Computed values

prereactive complex in the gas-phase abstraction reaction of Ga(CH3)3 with OH forming Ga(CH2)(CH3)2 and H2O, doublet by PBE0-D3(BJ)//ωB97X-D3(BJ) (remark: not checked against measurements) -> enthalpy at 298 K with respect to the infinitely separated reactants -155.1 kJ mol⁻¹